Simulation summary

Ag2AuSn (space group P4/mmm, No. 123), neutral Sn(Au) defect, 32-atom supercell
functional: DFT (PBEsol)
DOS within ~0.4 eV of EF: 0.314 states/eV per atom

V3Mo2Rh (space group P4/mmm, No. 123)
functional: DFT-LDA
DOS within ~0.2 eV of EF: 0.831 states/eV per atom

PtTeCl2 (space group P21/m, No. 11), Sb(Pt) defect, 1/8 substitution
functional: r2SCAN+rVV10
total spin moment ms of the cell: 1 Bohr magnetons
largest atomic spin magnetic moment: 0.156 Bohr magnetons

Al2BP2As (space group P3m1), (11-20) surface, 3.7 Å film
functional: PET-MAD-S 1.6 (machine-learned potential)
specific surface energy: 0.68 J m⁻²